Computed values

1. La4Au3Ge (Pmm2): PET-OMat-S (machine-learned potential) E_form -0.83 eV per atom
2. Ag2In5 (C2/m), on the lattice of Cu2In5: PBEsol electronic DOS in a window of about ±0.2 eV centered on the Fermi energy 0.402 states/eV per atom
3. ScVIr6 (P4/mmm): LDA (remark: doubtful: it includes the strain energy of another functional's geometry) E_form -0.57 eV per atom
4. Ag3Ge (Pm-3m): HSE06 calculated Eg 0.00 eV
5. Ti3ZrC3 (Cmcm), on the lattice of Ti3VC3: HSE06 calculated Eg 0.00 eV
6. NbPt2Se3Te3 (P3m1): r2SCAN+D3(BJ) mean atomic volume 24.0 A^3/atom
7. MgNiPt3S5O3 (Cm): r2SCAN+rVV10 electronic DOS in a window of about ±0.4 eV centered on the Fermi energy 0.382 states/eV per atom
8. CsRbNiH4 (I-4m2), on the lattice of CsRbPdH4: WC calculated Eg 1.15 eV